DFT results

r2SCAN predicts that Tl2URu3O12 (P1) has an atomic volume of 15.6 Å³/atom.
r2SCAN gives YScGa4 (Immm) an atomic volume of 19.7 Å³/atom.
r2SCAN predicts that CaYGa3O7 (Cmm2) has an atomic volume of 13.2 Å³/atom.
r2SCAN predicts that V2CrAl (P4/mmm) has an atomic volume of 13.8 Å³/atom.